{"formula": "AgInO(AsO4)", "sg": "No. 2", "xc": "r2SCAN+rVV10", "theoretical density [g/cm3]": 5.94, "E_hull (compound itself excluded from the hull) [meV/atom]": 63, "cohesive energy [eV per atom]": 4.13}